gaseous chlorodimethylindium (InMe2Cl), In atom (bonded to 2 C and Cl), gas phase, single molecule by HSE06 ΔSCF on r2SCAN+rVV10 geometries (remark: its lab check passed, but lacked some of these elements; its calibration, in a metal, may not carry over) → In 3d5/2 ionization potential (IP, relative to vacuum, aligned to one experimental line) 451.50 eV
silicon (100) surface in the 2×1 reconstruction with one hydrogen atom bonded to each dimer atom, In atom (bonded to H and 3 Cl) of intact adsorbed InCl3, surface coverage 0.85 nm⁻² by PBEsol ΔSCF on r2SCAN+rVV10 geometries (remark: its lab check passed, but had no case like this; its calibration, in a metal, may not carry over; at best metastable, as a reacted form is lower; less sure, as electrons probably drifted into a level that the hole pulls down) → In 3d5/2 core-electron binding energy (CEBE) from the adsorbate-free substrate's vacuum level on a scale anchored to one measured line 450.33 eV
SiO2(0001) (α-quartz, 9.7 geminal silanols/nm²), In atom (bonded to 3 C, and to O of the surface) of intact adsorbed InMe3, surface coverage 0.70 nm⁻² by r2SCAN ΔSCF on r2SCAN+rVV10 geometries (remark: its lab check passed, but had no case like this; its calibration, in a metal, may not carry over) → In 3d5/2 core-electron binding energy (CEBE) from the adsorbate-free substrate's vacuum level on a scale anchored to one measured line 449.48 eV
hydroxylated monoclinic HfO2(-111), with 2.3 terminal OH and 2.3 bridging OH per nm², In atom (bonded to 3 C, and to O of the surface) of intact adsorbed InMe3, coverage 0.76 per nm² by r2SCAN ΔSCF on r2SCAN+rVV10 geometries (remark: its lab check passed, but had no case like this; its calibration, in a metal, may not carry over) → In 3d5/2 core-electron binding energy (CEBE) from the adsorbate-free substrate's vacuum level on a scale anchored to one measured line 449.43 eV
OH/H-terminated Si0.5Ge0.5(100) (OH on Si and H on Ge of each dimer, alternating sides along the row), In atom (in C2H6In; bonded to 2 C, and to O and Ge of the surface) of reacted InMe3 (split into C2H6In (on Ge and O) and CH3 (on Si)), surface coverage 0.82 nm⁻² by r2SCAN ΔSCF on r2SCAN+rVV10 geometries (remark: its lab check passed, but had no case like this; one random arrangement of the alloy; its calibration, in a metal, may not carry over; other products may be lower) → In 3d5/2 core-electron binding energy (CEBE) from the adsorbate-free substrate's vacuum level on a scale anchored to one measured line 448.82 eV
pristine surface of amorphous InGaZnO4, surface In atom (bonded to 3 O; 1.3 Å below the adsorbate-free surface's top heavy atom) beside reacted Si2H6 (split into H3OSi (with O from the slab, with no bond to the surface) and SiH3 (on O)), surface coverage 0.86 nm⁻² by HSE06 ΔSCF on r2SCAN+rVV10 geometries (remark: its lab check passed, but had no case like this; one small patch, and a learned potential made the glass; its calibration, in a metal, may not carry over; other products may be lower) → In 3d5/2 core-electron binding energy (CEBE) from the adsorbate-free substrate's vacuum level on a scale anchored to one measured line 450.15 eV
Ir(111), with a quarter layer of O in fcc hollows (2×2), In atom (in CH3In; bonded to C, and to 3 Ir of the surface) of reacted InMe3 (split into CH3In (on Ir) and 2 × CH3 (on Ir)), coverage 0.98 per nm² by PBEsol ΔSCF on r2SCAN+rVV10 geometries (remark: its lab check passed, but had no case like this; its calibration, in a metal, may not carry over; other products may be lower) → In 3d5/2 XPS peak position on a Fermi-referenced binding-energy scale calibrated with one measured line 444.16 eV
O-covered Mo(110) (0.50 ML, threefold sites, 2×1), In atom (bonded to 3 C, and to O of the surface) of intact adsorbed InMe3, surface coverage 0.89 nm⁻² by r2SCAN ΔSCF on r2SCAN+rVV10 geometries (remark: its lab check passed, but had no case like this; its calibration, in a metal, may not carry over; at best metastable, as a reacted form is lower) → In 3d5/2 XPS peak position on a Fermi-referenced binding-energy scale calibrated with one measured line 443.58 eV
fluorinated bixbyite In2O3(111) at a coverage of 10.1 F atoms nm⁻², surface In atom (bonded to 2 F and 4 O; 2.1 Å below the surface's top heavy atom; one of 7 alike) by r2SCAN ΔSCF on r2SCAN+rVV10 geometries (remark: its lab check passed, but had no case like this; one of several forms of this termination; its calibration, in a metal, may not carry over) → In 3d5/2 ionization potential (IP, relative to vacuum, aligned to one experimental line) 451.19 eV
Ru(0001), with a quarter layer of O in hcp hollows (2×2), In atom (bonded to 3 C, and to 3 Ru of the surface) of intact adsorbed InMe3, coverage 0.99 per nm² by PBEsol ΔSCF on r2SCAN+rVV10 geometries (remark: its lab check passed, but had no case like this; its calibration, in a metal, may not carry over; at best metastable, as a reacted form is lower) → In 3d5/2 XPS peak position on a Fermi-referenced binding-energy scale calibrated with one measured line 443.05 eV
clean InP(110), surface In atom (bonded to 3 P, and to O of the adsorbate; 0.5 Å below the adsorbate-free surface's top heavy atom) beside intact adsorbed EtOH, surface coverage 0.68 nm⁻² by r2SCAN ΔSCF on r2SCAN+rVV10 geometries (remark: its lab check passed, but had no case like this; its calibration, in a metal, may not carry over) → In 3d5/2 core-electron binding energy (CEBE) from the adsorbate-free substrate's vacuum level on a scale anchored to one measured line 449.32 eV
clean NiAl(110), In atom (in C2H6In; bonded to 2 C, and to 2 Ni and 2 Al of the surface) of reacted InMe3 (split into C2H6In (on Al and Ni) and CH3 (on Al and Ni)), surface coverage 1.08 nm⁻² by r2SCAN ΔSCF on r2SCAN+rVV10 geometries (remark: its lab check passed, but had no case like this; its calibration, in a metal, may not carry over; other products may be lower) → In 3d5/2 XPS peak position on a Fermi-referenced binding-energy scale calibrated with one measured line 443.64 eV
hydroxylated wurtzite ZnO(0001) (5.6 bridging OH/nm²), In atom (in C2H6In; bonded to 2 C, and to 2 O of the surface) of the adsorbed product of the step O-H* + InMe3 → O-InMe2* + CH4, surface coverage 0.92 nm⁻² by r2SCAN ΔSCF on r2SCAN+rVV10 geometries (remark: its lab check passed, but had no case like this; the slab has an unscreened polarization field; the slab's own field lowers the top's lines by roughly 0.2 eV against the substrate's; its calibration, in a metal, may not carry over; the product may have lower forms) → In 3d5/2 core-electron binding energy (CEBE) from the adsorbate-free substrate's vacuum level on a scale anchored to one measured line 447.34 eV
gaseous triethylindium (InEt3), In atom (bonded to 3 C), gas phase, single molecule by PBEsol ΔSCF on r2SCAN+rVV10 geometries (remark: its lab check passed, but lacked some of these elements; its calibration, in a metal, may not carry over) → In 3d5/2 ionization potential (IP, relative to vacuum, aligned to one experimental line) 450.12 eV
bare Cu(111), In atom (in C6H15InN; bonded to 2 C, and to 3 Cu of the surface) of reacted (3-dimethylaminopropyl)dimethylindium (split into C6H15InN (on Cu) and CH3 (on Cu)), coverage 1.14 per nm² by PBEsol ΔSCF on r2SCAN+rVV10 geometries (remark: its lab check passed, but had no case like this; its calibration, in a metal, may not carry over; other products may be lower) → In 3d5/2 XPS peak position on a Fermi-referenced binding-energy scale calibrated with one measured line 443.73 eV
hydroxylated anatase TiO2(001) surface (4.7 terminal OH/nm²), In atom (in C2H6In; bonded to 2 C, and to 2 O of the surface) of the adsorbed product of the step O-H* + InMe3 → O-InMe2* + CH4, surface coverage 0.78 nm⁻² by PBEsol ΔSCF on r2SCAN+rVV10 geometries (remark: its lab check passed, but had no case like this; the real surface's full reconstruction is left out; its calibration, in a metal, may not carry over; the product may have lower forms) → In 3d5/2 core-electron binding energy (CEBE) from the adsorbate-free substrate's vacuum level on a scale anchored to one measured line 449.94 eV